At the r²SCAN+rVV10 level, the reaction [CHO2]* + Hf(NMe2)4 → NMe2* + [CHO2]Hf(NMe2)3 (Hf(NMe2)4 = tetrakis(dimethylamido)hafnium) at a full inhibitor layer of HCOOH (bound by HCOOH + OH* → CHO2* + H2O; 4.1 per nm²) on a-SiO₂ with a surface OH coverage of 4.1 per nm² (1.45 nm² supercell) (remark: an unconfirmed saddle; one patch of a glass that a learned potential made; the slab has a lower form) shows an interatomic distance between the reacting hafnium and oxygen atoms at the transition state of 4.09 Å, an interatomic distance between the reacting nitrogen and silicon atoms at the transition state of 2.92 Å, an interatomic distance between the reacting hafnium and nitrogen atoms at the transition state of 2.24 Å and an interatomic distance between the reacting oxygen and silicon atoms at the transition state of 1.64 Å. According to HSE06 on r²SCAN geometries, an O atom (bonded to 4 In at 2.08 to 2.65 Å) in non-crystalline In-Ga oxide of metal composition In:Ga = 3:1 (pristine, quenched model 1) (remark: such values missed their lab check; a learned potential made the glass) has a ¹⁷O quadrupolar coupling constant C_Q of 3.07 MHz. According to DD-RSH-CAM, an interstitial nitrogen atom in As₂Se₃ in C2/m, #12 (remark: a lower state may be missing; may be too deep; this method missed its lab check) has an ε(0/-) − Ev of 0.19 eV and an Ec − ε(0/-) of 0.75 eV. According to HSE06, interstitial N in wurtzite GaN in P63mc (charge +1, spin 1, about Cs symmetry, nucleus: Ga with 4 N at 1.90 to 1.96 Å, 1.96 Å from the atom with the most spin, mean of 3 alike) has an e²qQ/h for ⁶⁹Ga of 46.6 MHz, an electric field gradient asymmetry parameter of 0.17, a Voronoi atomic spin population ρ of 0.033 electrons, a s-projected spin magnetization within the atom's PAW sphere of 0.005 electrons, a PAW-sphere p spin population of the atom of 0.024 electrons and a d-orbital spin population in the atom's PAW sphere of 0.014 electrons. According to r2SCAN, a titanium atom occupying a gallium lattice site in InGaZnO₄ in P2/m, #10 (Ga and Zn ordered in rows, charge +1, atom: Ga with 4 O at 1.87 to 1.88 Å, 3.2 Å from the defect) has a ground-state partial charge on gallium from Bader analysis of 1.91 e and a change in Ga Bader charge relative to the perfect crystal of -0.02 e. At the rev-vdW-DF2 level, CH₂CH(ads) on CH-precovered Ru(0001) with a CH areal density of 9.8 × 10^14 cm⁻² (surface cell area 1.02 nm²) shows a total net Bader charge summed over the adsorbate atoms of -0.37 e, a Δφ on adsorption of -0.16 eV and a highest unscaled harmonic adsorbate frequency ω_max of 3118 cm-1. At the PBEsol on r²SCAN+rVV10 geometries level, a metal-ferroelectric-metal stack of (001)-oriented P4mm BaTiO₃ and Ag(001) electrodes at zero bias (17 cation planes thick, ending in TiO2, fcc Ag strained to fit the film, abrupt single-domain model) (remark: the same calculation in r2SCAN+rVV10 missed its lab check; sensitive to the k-mesh; sensitive to spin; carriers spilled into the film in r2SCAN+rVV10, so barriers and fields reflect a pinned band edge, not the interface; includes any change in the interface's bonding) shows an electron barrier change ΔΦn upon polarization switching (away from the electrode minus toward it) of 0.06 eV. According to PBE0-D3(BJ)//ωB97X-D3(BJ), the gas-phase dissociation n-Si4H10 → SiH3SiHSiH2SiH3 + H (parent molecule: tetrasilane) (remark: not checked against measurements) has a bond dissociation energy D_0 of 3.46 eV. At the HSE06 on r²SCAN geometries level, an O atom (bonded to 3 In and 1 Ga; 3.47 Å from the defect) at an O vacancy (charge +2; the missing O was bonded to 2 In and 2 Zn; nearest metals Zn at 2.3 Å, In at 2.5 Å, Zn at 2.6 Å, In at 3.1 Å and In at 3.3 Å) in amorphous In-Ga-Zn oxide (In:Ga:Zn = 4:2:3) (remark: such values missed their lab check; a learned potential made the glass) shows a ¹⁷O quadrupolar coupling constant C_Q of -3.32 MHz. At the ωB97X-D3(BJ) level, gaseous SOF4⁻ (doublet, anion of: thionyl tetrafluoride) shows a ZPE of 0.365 eV, a smallest harmonic wavenumber of 188 cm-1 and a highest harmonic frequency ω_max of 1286 cm-1. According to ωB97M-V//PBE0-D3(BJ), the gas-phase reaction Si3H8 → SiH3SiSiH3 + H2 (remark: this method missed its lab check on main-group barriers; the saddle lies below the separated products) has an activation enthalpy of an individual reaction step at 298 K of 195.1 kJ/mol. At the PBEsol level, an interstitial fluorine atom in bixbyite In₂O₃ in Ia3̄, #206 (in the q = -1 charge state) shows an on-site IFC of F (softest axis) of 4.8 eV/Å², an on-site IFC of F (intermediate axis) of 10.6 eV/Å² and a F self-force constant along the stiffest principal axis of 10.6 eV/Å². According to RPBE on rescaled PBEsol geometries, a kink in the close-packed type-B ledge, whose riser is a triangular microfacet, on the (111) surface of Pt in Fm3̄m, #225 (from the unreconstructed (17 19 9) vicinal surface, kink spacing 12.5 Å, terrace width 8.0 Å) (remark: the same calculation in r2SCAN+rVV10 missed its lab check; not converged with the slab's thickness or the k-mesh) has an energy cost of forming a single kink of 212 meV, an average distance between independent, thermally generated kinks as estimated at 25 °C of 530 nm, an average distance between independent, thermally generated kinks as estimated at 200 °C of 25 nm and an average distance between independent, thermally generated kinks as estimated at 400 °C of 5.6 nm. According to r²SCAN+rVV10, GaN (wurtzite), Mg content 25% and Nb content 12.5% of cation sites (zero stress, one Ga₃₀Mg₁₂Nb₆N₄₈ special quasirandom structure (SQS)) (remark: not checked against measurements) has a √(C33^D/ρ) of 7.26 km/s. At the HSE06 on r²SCAN+rVV10 geometries level, anatase TiO₂ co-doped with 1 Ta on Ti and 1 N on O sites per 16 formula units (configuration: lowest-energy found, stress: none, space group: Pm) (remark: not checked against measurements) shows a calculated energy band gap of 3.10 eV. At the r²SCAN-D4//ωB97X-D3(BJ) level, the gas-phase dissociative ionization e⁻ + GeCl2(NEt2) → GeCl(NEt2)⁺ + Cl + 2 e⁻ (remark: not checked against measurements) shows a thermochemical threshold at 0 K of 10.17 eV.